Calculated properties

* Pt3Se4Te2 [No. 156], at 0.5 GPa: rVV10 volume 23.0 Å³/atom
* SrGeTa2O8 [No. 12]: r²SCAN (remark: doubtful: two programs disagree under PBEsol) hole mass (harmonic mean over directions) 1.726 m_e